Simulation summary

B₂NSb (P6̄m2) by LDA → atomic volume 14.5 Å³/atom
TiSiC₂ (P6₃mc) by WC → calculated VBM–CBM gap 0.98 eV
Al₄Se₃S (P3m1) by PBE0@PBE → calculated VBM–CBM gap 2.61 eV
Fe₃Ni₅ (Pmm2), +0.5% biaxial strain in the (001) plane by PBE → calculated VBM–CBM gap 0.00 eV